## trigonal GdIrIn (space group No. 157)
DFT-PBEsol results
lattice parameter a: 7.434 Å
c lattice constant: 3.944 Å

## tetragonal Cd₂ZnSeTe₂(100) slab (space group No. 119), slab thickness = 4.4 Å
PET-MAD-S 1.6 (machine-learned potential) results
surface formation energy: 0.3 J/m2

## orthorhombic CdPtRh₂O₆ (space group No. 65)
DFT (r2SCAN) results
lattice parameter a: 7.156 Å
length of lattice vector b: 10.28 Å
c lattice constant: 3.105 Å

## cubic MnAl₁₂ (space group No. 204), point defect Fe_Mn, site fraction 1/4
hybrid DFT (HSE06) results
near-Fermi-level density of states (DOS, window half-width ≈ 0.4 eV): 0.229 states/eV per atom